Computed values

crystal, theory, remark, exchange rate per path with a surface atom at 25 °C [s⁻¹], exchange rate per path with a surface atom at 100 °C [s⁻¹], exchange rate per path with a surface atom at 250 °C [s⁻¹], exchange rate per path with a surface atom at 400 °C [s⁻¹]
a single Ir adatom on Ag(110), transition-state theory on PBEsol with r²SCAN+rVV10's prefactor, "the same calculation in r2SCAN+rVV10 missed its lab check on barriers; the adatom is metastable, as it's lower once it enters or rearranges the surface; functionals disagree on its spin; the prefactor is assumed, and may be tenfold off", 1.5e+08, 1.1e+09, 1.1e+10, 4e+10
single Bi atom adsorbed on Cu(100), transition-state theory on r²SCAN+rVV10, "this method missed its lab check on barriers; the prefactor is assumed, and may be tenfold off", 3.6e-06, 0.013, 140, 25000